Calculated properties

MgBe3C8 (space group Immm) by r2SCAN+rVV10 → average distance between Be and its 2 nearest neighbours 1.832 Å